Simulation summary

Calculations on the reaction O-H* + Ru(EtCp)2 → O-Ru(EtCp)* + EtCpH (Ru(EtCp)2 = bis(ethylcyclopentadienyl)ruthenium) at a full inhibitor layer of butyl(dimethylamino)dimethylsilane (bound by SiMe2(nBu)(NMe2) + H* → SiC6H15* + C2H7N; 2.1 per nm²), less one molecule per cell, on a-SiO2 with a surface OH coverage of 4.1 per nm² (in-plane cell area 1.45 nm², pressure of the gas 10 Pa) with transition-state theory on HSE06-D3(BJ)//r2SCAN+rVV10 (remark: not checked against measurements; an unconfirmed saddle; one patch of a glass that a learned potential made; the slab has a lower form; with estimated vibrations) yield a Arrhenius activation energy of the reaction from the adsorbed state (250 °C) of 2.26 eV, a log10 of the rate constant of the reaction from the adsorbed state in s⁻¹ (250 °C) of -9.8, a log10 of the reverse rate constant in s⁻¹ (250 °C) of 8.3 and a log10 of the reaction probability per collision (250 °C) of -20.2.